gaseous WOCl4(thf)⁺ (doublet, cation of: tetrachlorooxo(tetrahydrofuran)tungsten) was studied in ωB97X-D3(BJ), where its ZPE equals 3.528 eV.
Within ωB97X-D3(BJ), gaseous SeH(NiPr2) (name: (diisopropylamido)hydridoselenium) is found to have a ZPE of 5.558 eV.